{"compound": "elemental gallium-III (001)", "system": "film thickness 11.2 Å", "measured": "Ga (Cmce): work function 4.16 eV (mean of literature values, surface cleanliness less certain)", "method": "HSE12s", "work function φ [eV]": 4.07}
{"compound": "Pt5 Ta4 Zn1 (101)", "space_group": "P4/mmm", "system": "film thickness 11.1 Å", "method": "r2SCAN+SOC", "work function φ [eV]": 4.46}
{"compound": "C4 Hf5 N1 (100)", "space_group": "C2/m", "system": "film thickness 14.1 Å", "method": "r2SCAN+D3(BJ)", "work function φ [eV]": 4.12}
{"compound": "ordered Ba0.5Sr0.5Al (110)", "space_group": "Cmcm", "system": "film thickness 13.1 Å", "method": "DFT (r2SCAN)", "work function φ [eV]": 2.70}
{"compound": "In2 Sn1 Sr1 Zn1 (100)", "space_group": "I4mm", "system": "film thickness 9.5 Å", "method": "BEEF-vdW", "work function φ [eV]": 4.02}
{"compound": "Mo2 Ni1 Rh1 (110)", "space_group": "Pmmm", "system": "film thickness 8.8 Å", "method": "DFT (PBEsol)", "work function φ [eV]": 5.02}
{"compound": "C2 In1 Nb4 Se1 (11-20)", "space_group": "P-6m2", "system": "film thickness 8.1 Å", "method": "DFT (PBEsol)", "work function φ [eV]": 3.89}
{"compound": "Ga1 Mg1 Ni1 Sr1 (11-20)", "space_group": "R3m", "system": "film thickness 8.5 Å", "method": "hybrid DFT (HSE06)", "work function φ [eV]": 3.21}
{"compound": "Fe1 Pt2", "system": "(10-10) film, thickness t ≈ 13 Å", "method": "DFT (r2SCAN)", "work function φ [eV]": 5.09}
{"compound": "Co5 Rh2 (11-20)", "space_group": "R-3m", "system": "film thickness 3.8 Å", "method": "DFT (PBEsol)", "work function φ [eV]": 4.48}
{"compound": "Fe7 Ni2", "system": "(0001) film, thickness ≈ 7 Å, indexed as {111} in the underlying cubic cell, Mn substituted for the outermost Fe", "method": "hybrid DFT (HSE06)", "work function φ [eV]": 3.37}
{"compound": "Ni4 P2 Sr1 (001)", "space_group": "P42/mnm", "system": "film thickness 8.7 Å", "method": "vdW-DF3-opt2", "work function φ [eV]": 3.82}
{"compound": "N2 O1 Ti6 (10-10)", "space_group": "P-31m", "system": "film thickness 17.8 Å", "method": "r2SCAN+D3(BJ)-ATM", "work function φ [eV]": 3.13}
{"compound": "La4 Mg3 Y1 (110)", "space_group": "P4/mmm", "system": "film thickness 10.9 Å", "method": "DFT (PBEsol)", "work function φ [eV]": 3.09}
{"compound": "Pd4 Sc5 Zn1 (110)", "space_group": "P4/mmm", "system": "film thickness 9.2 Å", "method": "r2SCAN+rVV10", "work function φ [eV]": 3.71}
{"compound": "Hf2 S1 Se5 Ta1", "system": "niobium incorporated on the tantalum sublattice in a sheet, 1-in-5 replacement", "method": "BEEF-vdW", "work function φ [eV]": 5.20}
{"compound": "Hf1 Pt1 Ru1 Si2 (100)", "space_group": "I-4m2", "system": "film thickness 7.9 Å", "method": "WC", "work function φ [eV]": 4.53}
{"compound": "S1 Sb2 Y3 (11-20)", "space_group": "P-3m1", "system": "film thickness 12.5 Å", "method": "r2SCAN+D3(BJ)", "work function φ [eV]": 3.53}
{"compound": "P1 Te1 Y2 (11-20)", "space_group": "P63/mmc", "system": "film thickness 4.1 Å", "method": "DFT (r2SCAN)", "work function φ [eV]": 3.47}
{"compound": "VMn3Te8", "system": "sheet", "method": "DFT (PBEsol)", "work function φ [eV]": 4.63}
{"compound": "Ag4 Ca5 Zn1 (101)", "space_group": "P4/mmm", "system": "film thickness 7.2 Å", "method": "r2SCAN+rVV10", "work function φ [eV]": 3.24}
{"compound": "Ca1 Ni1 O3 (100)", "space_group": "I4/mcm", "system": "film thickness 10.1 Å", "method": "DFT (r2SCAN)", "work function φ [eV]": 5.89}
{"compound": "NiCuAl2", "space_group": "Fm-3m", "system": "(110) surface, 4.1 Å film", "method": "DFT (PBEsol)", "remark": "doubtful", "work function φ [eV]": 4.76}
{"compound": "Au5 Cu4 Ga2 (100)", "space_group": "C2/m", "system": "film thickness 12.8 Å", "method": "DFT (PBEsol)", "work function φ [eV]": 4.78}